Simulation summary

According to PBEsol, Ta at the (11-23)[1-100] symmetric tilt grain boundary in hcp Ru (1.21 solute atoms per nm²) (remark: the same calculation in r2SCAN missed its lab check) has a solute segregation energy from its most stable site in bulk Ru to the most favourable segregation site (negative for exothermic segregation) of -0.92 eV.